tetragonal Y3Au2In (No. 123) was studied in HSEsol, where its average volume per atom equals 23.6 Å³ per atom. hexagonal Ti2PtPdGa2 (No. 187) (pressure: 12 GPa) was studied in HSE06 hybrid DFT, where its average volume per atom equals 14.2 Å³ per atom. tetragonal ScTaO4 (No. 119) was studied in OFR2, where its average volume per atom equals 13.1 Å³ per atom. tetragonal TaAs (No. 109) was studied in DFT-LDA, where its average volume per atom equals 16.8 Å³ per atom.